CdAgAsO₄ (I-4) by r2SCAN → mean electron effective mass 0.37 m_e